## a-SiO2 (4.1 OH/nm²), etch step (*O)SiF3 + HCl(g) + NH3(g) → *OH + NH3(g) + SiClF3(g) (HCl breaking the last Si-O back bond, with NH3 as the proton's relay; once the site has reacted with 2 HF), initial d(Si-F) = 1.56, 1.57, 1.57 Å and d(Si-O) = 1.60 Å at the reacting Si, 1.60 Å bond broken, cell area 1.45 nm²
HSE06-D3(BJ)//r2SCAN+rVV10 results
remark: r2SCAN+rVV10 missed its lab check on barriers; a barrierless path may exist; a higher saddle may lie on the way; a proton is already shared or passed in the adsorbed state; one patch of a glass that a learned potential made; one site of one small amorphous model; the saddle covers only a later part of the step; the surface is metastable, as it has a lower form
activation energy from the adsorbed state: 1.33 eV
largest forward energy span between any two states of the reaction profile, including desorption: 2.07 eV